Computed values

Formula, Space group, Theory, V/N [Å³/atom]
LiNbSi2O7·3H2O, "P1, #1", DFT-r2SCAN, 9.6
KNi3Sn5, "P6/mmm, #191", DFT-r2SCAN, 24.1